crystal & space group & theory & bulk modulus [GPa] \\
\hline
MoO$_{3}$ & P2/c, No. 13 & r²SCAN+U & 35 \\
NbY$_{3}$O$_{7}$ & P1, No. 1 & r2SCAN & 155 \\
Zr7In3N2 & Cmmm & r2SCAN & 131 \\
GaBe$_{2}$GeSiN$_{5}$ & C222, No. 21 & r2SCAN & 218 \\